Simulation summary

CdS in P4_2/mnm, -3.6% [110] uniaxial strain / GW (G0W0@HSE06) / theoretical band gap 2.49 eV; vs experiment: unstrained CdS (wurtzite, zincblende): band gap = 2.42 eV (300 K, direct)